Calculated properties

* Fe₅Si (space group P4/mmm, No. 123), (1 0 1)-oriented surface, slab thickness = 10.6 Å: r²SCAN density of states within about 0.2 eV of the Fermi level 0.598 states/eV per atom, spin polarisation near the Fermi level -44.41 %, largest spin moment on one atom 3.055 μB
* Cs₃La₃STe₅ (space group Cm, No. 8): PBEsol (remark: doubtful) electron effective mass 0.54 electron masses